We ran HSE06 on r2SCAN geometries on an In atom (bonded to 5 O; 2.68 Å from the defect) at an O vacancy (charge 0; the missing O was bonded to 4 In; nearest metals In at 1.8 Å, In at 2.0 Å, In at 2.4 Å, In at 2.7 Å and In at 3.6 Å) in amorphous oxide with a metal composition of In:Ga:Zn = 4:1:1 (remark: such values missed their lab check, which had only other elements; a learned potential made the glass; it may ionize in a larger cell) and found that its ¹¹⁵In NMR quadrupolar coupling parameter C_Q is 332 MHz.
When an In atom (with a share of the trapped electrons; neighbours O at 2.07, 2.11 and 2.15 Å; nearest metal In at 2.94 Å; 3.76 Å from the defect) at an O vacancy holding one H (charge -1; as H on metal; the missing O was bonded to 3 In and 1 Zn; nearest metals In at 1.8 Å, In at 2.3 Å, Zn at 2.7 Å, In at 3.7 Å and In at 3.8 Å) in amorphous In-Zn oxide (In:Zn = 2:1) is calculated with r2SCAN meta-GGA (remark: such values missed their lab check, which had only other elements; a learned potential made the glass; it may ionize in a larger cell; metals trap two of the electrons, and in HSE06 such forms are almost never as stable as charge +1), the ¹¹⁵In NMR quadrupolar coupling parameter C_Q is -199 MHz and the EFG asymmetry parameter η is 0.78.
We ran r2SCAN meta-GGA on an In atom (bonded to 5 O at 2.10 to 2.18 Å) in amorphous indium gallium oxide with an atomic In:Ga ratio of 1:2 (defect-free, melt-quenched sample 4) (remark: such values missed their lab check, which had only other elements; a learned potential made the glass) and found that its ¹¹⁵In NMR quadrupolar coupling parameter C_Q is 242 MHz and its EFG asymmetry parameter η is 0.78.
When an In atom (with a share of the trapped electrons; neighbours O at 2.07, 2.19, 2.24 and 2.32 Å; nearest metal Ga at 2.61 Å; 3.93 Å from the defect) at interstitial H (charge -1; as a hydroxyl; nearest metals Ga at 2.3 Å, Ga at 2.4 Å, Ga at 2.6 Å, Ga at 2.7 Å and Ga at 2.8 Å) in amorphous oxide with a metal composition of In:Ga:Zn = 1:4:1 is calculated with HSE06 on r2SCAN geometries (remark: such values missed their lab check, which had only other elements; a learned potential made the glass; metals trap two of the electrons, and in HSE06 such forms are almost never as stable as charge +1; includes a lasting rearrangement of the glass), the ¹¹⁵In NMR quadrupolar coupling parameter C_Q is 236 MHz and the EFG asymmetry parameter η is 0.86.